ωB97X-D3(BJ) predicts that the gas-phase addition Mo((CH3)3CN)2(N(CH3)2)2 + CH3OH → Mo((CH3)3CNH)((CH3)3CN)(N(CH3)2)2(CH3O) has a partial charge on the product's molybdenum atom (Hirshfeld scheme) of 0.82 e.